DFT results

According to PET-OMat, on slabs that it relaxed and DFT didn't, Ni3CaO6 (C2/m) (face: (0 0 1)) has a mean surface energy γ of the equilibrium morphology, with slab geometries optimised by an ML potential alone of 0.60 J/m^2, a Wulff area fraction of the predominant crystal form, from slabs optimized solely with a machine-learned interatomic potential of 65 %, an equilibrium crystal shape (ECS) flatness with MLFF-only slab relaxation of 1.01, an elongation ratio of the Wulff construction (ML-potential-relaxed slabs, no DFT relaxation) of 1.15, a sphericity of the equilibrium crystal shape (MLIP-only slab relaxation) of 0.81 and a relative area of {001} on the equilibrium crystal shape (ECS), from slabs optimised with an ML interatomic potential alone of 0.0 %.
According to PET-OMat, on slabs that it relaxed and DFT didn't, kieserite-type MgSeO4·H2O has a mean surface energy γ of the equilibrium morphology, with slab geometries optimised by an ML potential alone of 0.44 J/m^2, a Wulff area fraction of the predominant crystal form, from slabs optimized solely with a machine-learned interatomic potential of 37 %, an equilibrium crystal shape (ECS) flatness with MLFF-only slab relaxation of 1.21, an elongation ratio of the Wulff construction (ML-potential-relaxed slabs, no DFT relaxation) of 1.33 and a sphericity of the equilibrium crystal shape (MLIP-only slab relaxation) of 0.89.